Simulation summary

bixbyite In2O3 (Ia-3, #206), Si-for-In substitution complexed with an O-site vacancy, charge +3, C1 symmetry, local vibrational mode: the highest of 4 / DFT-r2SCAN (remark: its lab check passed, but had no case like this) / isotope shift of the harmonic wavenumber (³⁰Si in place of ²⁸Si at the defect's Si): -11.7 cm-1
monoclinic ZrO2 (P21/c), Cl on O's site next to Si on Zr's site, charge -1, at a 3-fold site of O, C1 symmetry, local vibrational mode: the only one, mainly a stretch of O-Si / DFT-r2SCAN (remark: its lab check passed, but had no case like this; may lie within the host's longitudinal optical band) / isotope shift of the harmonic wavenumber (³⁰Si in place of ²⁸Si at the defect's Si): -5.3 cm-1
hexagonal La2O3, Si-for-La substitution complexed with an Y-for-La substitution, charge +1, C1 but nearly Cs symmetry, local vibrational mode: the 4th highest of 4 / DFT-r2SCAN (remark: its lab check passed, but had no case like this) / isotope shift of the harmonic wavenumber (³⁰Si in place of ²⁸Si at the defect's Si): -7.0 cm-1
monoclinic Ga2O3, C-for-O substitution complexed with a N-for-O substitution, charge +1, at a 3-fold site of O, C1 symmetry, local vibrational mode: the highest of 2, mainly a stretch of N-C / DFT-r2SCAN (remark: its lab check passed, but had no case like this) / isotope shift of the harmonic wavenumber (¹⁵N in place of ¹⁴N at the defect's N): -21.8 cm-1 / isotope shift of the harmonic wavenumber (¹³C in place of ¹²C at the defect's C): -31.6 cm-1
wurtzite GaN (P6_3mc, #186), Sc-for-Ga substitution complexed with interstitial N, charge +2, Cs symmetry, local vibrational mode: the highest of 3, mainly a stretch of N-N / DFT-r2SCAN / isotope shift of the harmonic wavenumber (¹⁵N in place of ¹⁴N at the defect's N): -31.1 cm-1 / isotope shift of the harmonic wavenumber (¹⁵N in place of ¹⁴N at an N 1.18 Å from the defect's N): -31.0 cm-1
HfO2 (Pca2_1, #29), N-for-O substitution complexed with H at an interstitial site, charge +2, at a 3-fold site of O, C1 symmetry, local vibrational mode: the 2nd highest of 4, a bend or wag of H across its bond to N / DFT-r2SCAN / isotope shift of the harmonic wavenumber (D in place of the defect's H): -357.3 cm-1 / harmonic H/D wavenumber ratio (D in place of the defect's H): 1.350 / isotope shift of the harmonic wavenumber (¹⁵N in place of ¹⁴N at the defect's N): -2.0 cm-1 / isotope shift of the harmonic wavenumber (¹⁸O in place of ¹⁶O at an O 1.50 Å from the defect's N): -3.3 cm-1
4H-SiC, P-for-Si substitution complexed with a S-for-C substitution, 4H polytype, charge +1, Cs symmetry, local vibrational mode: the 2nd highest of 3, mostly of atoms other than the defect's P, in a phonon gap / DFT-r2SCAN (remark: its lab check passed, but had no case like this) / isotope shift of the harmonic wavenumber (¹³C in place of ¹²C at a C 1.81 Å from the defect's P): -17.9 cm-1
zinc-blende SiGe (F-43m), Ga on Si's site next to interstitial O, an ordered alloy, charge -1, Cs symmetry, local vibrational mode: the 2nd highest of 3 / DFT-r2SCAN / isotope shift of the harmonic wavenumber (¹⁸O in place of ¹⁶O at the defect's O): -11.4 cm-1 / isotope shift of the harmonic wavenumber (³⁰Si in place of ²⁸Si at a Si 1.61 Å from the defect's O): -6.9 cm-1
cubic Y2O3 (Ia-3, #206), N-for-O substitution complexed with a N-for-O substitution, charge +2, C2 symmetry, local vibrational mode: the only one, mainly a stretch of N-N / DFT-r2SCAN (remark: its lab check passed, but had no case like this) / isotope shift of the harmonic wavenumber (¹⁵N in place of ¹⁴N at both of the defect's N): -48.6 cm-1
CaF2 (Fm-3m), interstitial F next to interstitial H, charge 0, C3v symmetry, local vibrational mode: the highest of 4, mainly a stretch of F-H / DFT-r2SCAN (remark: rough, as the stretch pulls hard on its neighbours) / isotope shift of the harmonic wavenumber (D in place of the defect's H): -707.9 cm-1 / harmonic H/D wavenumber ratio (D in place of the defect's H): 1.370
alpha-Al2O3 (R-3c, #167), Mg-for-Al substitution complexed with a N-for-O substitution, charge +2, C1 symmetry, local vibrational mode: the only one / DFT-r2SCAN (remark: its lab check passed, but had no case like this; may lie within the host's longitudinal optical band) / isotope shift of the harmonic wavenumber (¹⁵N in place of ¹⁴N at the defect's N): -16.9 cm-1 / isotope shift of the harmonic wavenumber (¹⁸O in place of ¹⁶O at an O 1.49 Å from the defect's N): -11.3 cm-1
2H-MoS2 (P63/mmc), C on S's site next to a vacancy of S, 2H polytype, at the measured lattice, charge -1, Cs but nearly C3v symmetry, local vibrational mode: the highest of 3 / DFT-r2SCAN / isotope shift of the harmonic wavenumber (¹³C in place of ¹²C at the defect's C): -26.9 cm-1
zinc-blende InP (F-43m, #216), Mg-for-In substitution complexed with antisite P on the In sublattice, charge -1, C1 symmetry, local vibrational mode: the 12th highest of 14 found about its light atoms, in a phonon gap / DFT-r2SCAN (remark: its lab check passed, but had no case like this; further local modes may be missing) / isotope shift of the harmonic wavenumber (²⁶Mg in place of ²⁴Mg at the defect's Mg): -2.2 cm-1
zinc-blende GaAs, C-for-As substitution complexed with a Si-for-Ga substitution, charge 0, C3v symmetry, local vibrational mode: the 3rd highest of 4, 2-fold degenerate / DFT-r2SCAN / isotope shift of the harmonic wavenumber (³⁰Si in place of ²⁸Si at the defect's Si): -9.1 cm-1 / isotope shift of the harmonic wavenumber (¹³C in place of ¹²C at the defect's C): -0.4 cm-1
rock-salt MgO, B-for-Mg substitution complexed with an O-site vacancy, charge +2, Cs symmetry, local vibrational mode: the 3rd highest of 4, mostly of atoms other than the defect's B / DFT-r2SCAN (remark: its lab check passed, but had no case like this) / isotope shift of the harmonic wavenumber (¹⁰B in place of ¹¹B at the defect's B): 1.2 cm-1
cuprite Cu2O, N-for-O substitution complexed with a Zn-for-Cu substitution, charge 0, C3v symmetry, local vibrational mode: the highest of 2, mainly a stretch of Zn-N / DFT-r2SCAN (remark: its lab check passed, but had no case like this) / isotope shift of the harmonic wavenumber (¹⁵N in place of ¹⁴N at the defect's N): -15.3 cm-1
rhombohedral LaAlO3 (R-3c), Mg on Al's site next to N on O's site, charge +2, C1 symmetry, local vibrational mode: the highest of 2 found about its light atoms / DFT-r2SCAN (remark: its lab check passed, but had no case like this) / isotope shift of the harmonic wavenumber (¹⁵N in place of ¹⁴N at the defect's N): -9.9 cm-1
HfZrO4 (Pc, #7), Si-for-Hf substitution complexed with a Hf-site vacancy, polar orthorhombic phase, Hf and Zr in alternate (001) planes, charge -4, C1 symmetry, local vibrational mode: the 3rd highest of 3, mainly a stretch of O-Si / DFT-r2SCAN (remark: its lab check passed, but had no case like this; may lie within the host's longitudinal optical band) / isotope shift of the harmonic wavenumber (³⁰Si in place of ²⁸Si at the defect's Si): -3.6 cm-1 / isotope shift of the harmonic wavenumber (¹⁸O in place of ¹⁶O at an O 1.66 Å from the defect's Si): -24.1 cm-1
sphalerite-type CdTe, Cl-for-Te substitution complexed with H at an interstitial site, charge 0, Cs symmetry, local vibrational mode: the 3rd highest of 4, a bend or wag of H across its bonds to Cd and Cd / DFT-r2SCAN / isotope shift of the harmonic wavenumber (D in place of the defect's H): -128.5 cm-1 / harmonic H/D wavenumber ratio (D in place of the defect's H): 1.402
diamond-cubic Ge, substitutional B dopant complexed with a substitutional Bi dopant, at the measured lattice, charge 0, C3v symmetry, local vibrational mode: the 2nd highest of 2 / DFT-r2SCAN / isotope shift of the harmonic wavenumber (¹⁰B in place of ¹¹B at the defect's B): 21.4 cm-1